Computed values

According to PW6B95-D3(BJ)//ωB97X-D3(BJ), the gas-phase oxidative addition RhCl(CO) + HI → RhHClI(CO) (remark: the same calculation in ωB97M-V missed its lab check on transition metals' reaction enthalpies) has a ΔH_rxn at 298 K of -131.2 kJ mol⁻¹.
According to rev-vdW-DF2//PBE0-D3(BJ), the gas-phase reaction Mo(PhEt)2 → Mo(cyclo[C(CH2)CHCHCHCHCH])(PhEt) + CH3 (PhEt: ethylbenzene) (remark: not checked against measurements) has an enthalpy of reaction at 298 K of 305.6 kJ mol⁻¹.
At the r2SCAN-D4//PBE0-D3(BJ) level, the gas-phase reaction cyclo[CH2CH2CH2CH2CH2] → cyclo[CH2CH2CH2CHCH] + H2 (remark: not checked against measurements) shows an enthalpy of reaction at 298 K of 114.6 kJ mol⁻¹.
According to ωB97M-V//ωB97X-D3(BJ), the gas-phase formation of GaHF2 and AlH2F from GaF3 and AlH3 via ligand exchange (remark: not checked against measurements) has a ΔH_rxn at 298 K of -137.6 kJ mol⁻¹, a ΔG_rxn (100 °C, 1 bar) of -144.7 kJ mol⁻¹, a ΔG_rxn (200 °C, 1 bar) of -146.6 kJ mol⁻¹, a ΔG_rxn (300 °C, 1 bar) of -148.5 kJ mol⁻¹ and a ΔG_rxn (400 °C, 1 bar) of -150.3 kJ mol⁻¹.
At the PBE0-D3(BJ) level, the gas-phase reaction Si(tBu)Cl3 → SiHCl3 + Me2C=CH2 (remark: not checked against measurements) shows an enthalpy of reaction at 298 K of 136.4 kJ mol⁻¹ and a reaction entropy change at 298 K, 1 bar of 182 J/(mol K).
At the ωB97M-V//PBE0-D3(BJ) level, the gas-phase reaction Zn(NEtMe)2 + H2O → Zn(NEtMe)(OH) + HNEtMe (remark: not checked against measurements) shows an enthalpy of reaction at 298 K of -22.0 kJ mol⁻¹, a reaction Gibbs free energy at 298 K and 1 bar of -34 kJ mol⁻¹, a reaction Gibbs free energy at 500 K and 1 bar of -44 kJ mol⁻¹ and a reaction Gibbs free energy at 700 K and 1 bar of -54 kJ mol⁻¹.
At the r2SCAN+rVV10//PBE0-D3(BJ) level, the gas-phase reaction Al(CH3CH(CH2)CH3)2I → Al(CH3CH(CH2)CH3)(CH3CHCH2)I + CH3 (remark: not checked against measurements) shows an enthalpy of reaction at 298 K of 284.0 kJ mol⁻¹.
At the PBE0-D3(BJ)//ωB97X-D3(BJ) level, the gas-phase silylation Ru(EtCp)2 + SiH4 → Ru(EtCp)(SiH3) + EtCpH (EtCpH: 1-ethylcyclopentadiene) (remark: not checked against measurements) shows a ΔH_rxn at 298 K of 289.1 kJ mol⁻¹.
At the ωB97M(2)//PBE0-D3(BJ) level, the gas-phase reaction SiHMe(OEt)2 → SiMe(OEt) + EtOH (remark: not checked against measurements) shows an enthalpy of reaction at 298 K of 285.6 kJ mol⁻¹.
At the PBE0-D3(BJ)//ωB97X-D3(BJ) level, TiBr4 + CH3 → TiBr3 + CH3Br (abstraction, gas phase) (remark: the same calculation in ωB97M-V missed its lab check on transition metals' reaction enthalpies) shows a ΔH_rxn at 298 K of 6.5 kJ mol⁻¹.
At the ωB97M(2)//PBE0-D3(BJ) level, the gas-phase reaction NiCp(NO) → NiCp + NO (remark: not checked against measurements) shows an enthalpy of reaction at 298 K of 341.9 kJ mol⁻¹.
At the PBE0-D3(BJ)//ωB97X-D3(BJ) level, the insertion reaction WOCl4 + SiCl2 → WO(SiCl3)Cl3 in the gas phase (remark: the same calculation in ωB97M-V missed its lab check on transition metals' reaction enthalpies) shows a ΔH_rxn at 298 K of -174.0 kJ mol⁻¹.
According to r2SCAN-D4//ωB97X-D3(BJ), the gas-phase ligand exchange B(CH3)3 + SiH2Cl2 → BCl(CH3)2 + SiH2ClCH3 (remark: not checked against measurements) has a ΔH_rxn at 298 K of -11.0 kJ mol⁻¹.
According to r2SCAN-D4//ωB97X-D3(BJ), the gas-phase reaction HfCp2Cl2 + cyclo[NHSiH2NHSiH2] → Hf(NHSiH2NHSiH2Cl)Cp2Cl (second reactant: a molecular model of a silazane ring of two Si; surface modeled: silicon nitride) (remark: not checked against measurements; a structure keeps a stray imaginary mode) has a ΔH_rxn at 298 K of -62.2 kJ mol⁻¹.
According to ωB97M-V//PBE0-D3(BJ), the gas-phase reaction Rh(EtCp)(CO)2 + NH3 → Rh(NH2)(CO)2 + EtCpH (remark: not checked against measurements) has an enthalpy of reaction at 298 K of 189.7 kJ mol⁻¹, a reaction Gibbs free energy at 298 K and 1 bar of 178 kJ mol⁻¹, a reaction Gibbs free energy at 500 K and 1 bar of 169 kJ mol⁻¹ and a reaction Gibbs free energy at 700 K and 1 bar of 159 kJ mol⁻¹.
At the CCSD(T)//PBE0-D3(BJ) level, the gas-phase reaction ZnI2 + H2S → ZnI(SH) + HI (remark: not checked against measurements) shows an enthalpy of reaction at 298 K of 53.7 kJ mol⁻¹.
At the PBE0-D3(BJ) level, the gas-phase reaction TiMe4 + NH3 → TiMe3(NH2) + CH4 (remark: not checked against measurements) shows an enthalpy of reaction at 298 K of -108.2 kJ mol⁻¹ and a reaction entropy change at 298 K, 1 bar of 21 J/(mol K).
According to PBE0-D3(BJ), the gas-phase reaction CH3CH(OH)CH2NCH2 → CH2CHCH2NCH2 + H2O (remark: not checked against measurements) has an enthalpy of reaction at 298 K of 79.2 kJ mol⁻¹ and a ΔS at 298 K and 1 bar of 159 J/(mol K).
According to rev-vdW-DF2//PBE0-D3(BJ), the gas-phase reaction AlH2(iPr-amd) → AlH(CH3CH(CH3)NC(CH2)NCH(CH3)CH3) + H2 (iPr-amd: N,N'-diisopropylacetamidinate) (remark: not checked against measurements) has an enthalpy of reaction at 298 K of 144.9 kJ mol⁻¹.
At the CCSD(T)//PBE0-D3(BJ) level, the gas-phase reaction HiPr-amd → CH3CH(CH3)NHC(CH3)N + CH3CHCH3 (HiPr-amd: N,N'-diisopropylacetamidine) (remark: not checked against measurements) shows an enthalpy of reaction at 298 K of 323.8 kJ mol⁻¹.
At the ωB97M-V//ωB97X-D3(BJ) level, the gas-phase insertion Co(tmeda)Cl2 + SiH2 → Co(SiH2Cl)(tmeda)Cl (tmeda: tetramethylethylenediamine) (remark: this method missed its lab check on transition metals' reaction enthalpies) shows a ΔH_rxn at 298 K of -184.0 kJ mol⁻¹, a ΔG_rxn (100 °C, 1 bar) of -124.7 kJ mol⁻¹, a ΔG_rxn (200 °C, 1 bar) of -108.3 kJ mol⁻¹, a ΔG_rxn (300 °C, 1 bar) of -91.8 kJ mol⁻¹ and a ΔG_rxn (400 °C, 1 bar) of -75.4 kJ mol⁻¹.
According to PBE0-D3(BJ), the gas-phase reaction Ta(NtBu)(NMe2)3 + NH3 → Ta(NtBu)(NH2)(NMe2)2 + HNMe2 (remark: not checked against measurements) has an enthalpy of reaction at 298 K of 13.7 kJ mol⁻¹ and a reaction entropy change at 298 K, 1 bar of 38 J/(mol K).
According to PW6B95-D3(BJ)//ωB97X-D3(BJ), the gas-phase ligand exchange ZrCl4 + Si2H6 → ZrHCl3 + SiH3SiH2Cl (remark: not checked against measurements) has a ΔH_rxn at 298 K of 115.7 kJ mol⁻¹.
According to r2SCAN-D4//PBE0-D3(BJ), the gas-phase reaction WEt6 + H2O → WEt5(OH) + C2H6 (remark: not checked against measurements) has an enthalpy of reaction at 298 K of -153.0 kJ mol⁻¹.